Crystal & Space group & Case & Theory & Remark & Substitution energy [eV] \\
\hline
ordered GaP0.375As0.625 & Cm & substitutional Se impurity at the P site (site 3 of 3), 1 in every 6 substituted & HSE06 & doubtful: it includes the strain energy of another functional's geometry & 0.87 \\